Calculated properties

DFT-r2SCAN predicts that Cu3Co5O8 [C2/m] has a highest spin magnetic moment among all atomic sites of 2.620 Bohr magnetons.

HISS predicts that TiFe4Ir [F-43m] (↑↑↓↓) has a highest spin magnetic moment among all atomic sites of 2.963 Bohr magnetons.